Calculated properties

Compound; System; Functional; Remark; Result
a 4-layer stack of MoSe2 in AbA BcB CbC BcB stacking; sites lettered from the bottom, anions in capitals; optB86b-vdW; not checked against measurements; "lattice constant set equal to that of the freestanding monolayer 3.291 Å; interlayer binding energy per interface 25.22 meV Å⁻²; electrostatic potential step Δφ across the slab (vacuum above minus below) -52.7 mV; vertical 2D polarization (up is positive) -0.467 pC/m"
6-layer stack of H-MoTe2 in AbA BcB AbA BcB AbA BcB stacking; registry given bottom first, anions in caps; rev-vdW-DF2; not checked against measurements; "lattice constant set equal to that of the freestanding monolayer 3.523 Å; interlayer binding energy per interface 22.84 meV Å⁻²; electrostatic potential step Δφ across the slab (vacuum above minus below) -58.3 mV; vertical 2D polarization (up is positive) -0.516 pC/m"
few-layer WSe2 (5 layers, AbA BaB AcA BaB AbA stacking order); registry given bottom first, anions in caps; r2SCAN+rVV10; -; lattice constant set equal to that of the freestanding monolayer 3.303 Å
parallel-stacked bilayer InSe switched from AbbA BccB to AbbA CaaC by interlayer sliding; P = 4 GPa along the layer normal, ABC notation starting at the bottom, uppercase for anion sites; r2SCAN+rVV10; not checked against measurements; "lattice constant set equal to that of the freestanding monolayer 4.005 Å; change in the electrostatic potential step (top vacuum minus bottom vacuum) 11.7 mV; switchable out-of-plane polarization P_2D (half the absolute change in dipole per area) 0.052 pC/m; potential energy barrier for sliding one layer over the other 63.75 meV per unit cell; interlayer slip barrier per unit interface area 4.589 meV Å⁻²; maximum interlayer shear stress 991 MPa"
3-monolayer-thick WS2 film stacked AbA/BcB/AbA; registry given bottom first, anions in caps; r2SCAN+rVV10; -; "lattice constant set equal to that of the freestanding monolayer 3.173 Å; electrostatic potential step Δφ across the slab (vacuum above minus below) 0.0 mV; vertical 2D polarization (up is positive) 0.000 pC/m"
single-layer α-In2Se3; +4% in-plane biaxial strain, relaxed starting from a polar phase, metal coordination number 4 in the lower sublayer and 6 in the upper; GGA-PBEsol; not checked against measurements; "lattice parameter a 4.185 Å; thickness from atomic positions (z_max − z_min) 6.53 Å; height of the middle anion above the metals' mean 0.461 Å; vertical 2D polarization (up is positive) -10.23 pC/m; out-of-plane electrostatic potential difference Δφ, vacuum above minus below -1.155 V; mean in-plane 2D stress (positive if tensile) 3.23 N/m"
antiparallel two-layer stack whose upper PtS2 layer glides over the lower HfS2 layer from AbC AcB to AbC BaC stacking order; atomic planes listed from the bottom, A/B/C for anions, layers strained to share one in-plane unit cell; rev-vdW-DF2; not checked against measurements; "lattice parameter a 3.580 Å; change in the electrostatic potential step (top vacuum minus bottom vacuum) -143.5 mV; switchable out-of-plane polarization P_2D (half the absolute change in dipole per area) 0.635 pC/m"
5-layer stack of MoS2 in AbA CaC AcA BaB AbA stacking; registry given bottom first, anions in caps; rev-vdW-DF2; not checked against measurements; "lattice constant set equal to that of the freestanding monolayer 3.163 Å; interlayer binding energy per interface 22.71 meV Å⁻²; electrostatic potential step Δφ across the slab (vacuum above minus below) 126.1 mV; vertical 2D polarization (up is positive) 1.117 pC/m"